{"compound": "monoclinic BiLi2Mg4SbTe2", "space_group": "Cm", "method": "r²SCAN+rVV10", "ΔEf [eV/atom]": -0.75}
{"compound": "AgPtSe2", "space_group": "R3m", "method": "r²SCAN+rVV10", "ΔEf [eV/atom]": -0.14}